First-principles data

compound & symmetry & system & method & electron work function [eV] \\
\hline
Ca-Ni-Sn compound CaNi₄Sn₆ & I4̄2m, No. 121 & (001) facet, 14.0 Å film & optB88-vdW & 4.26 \\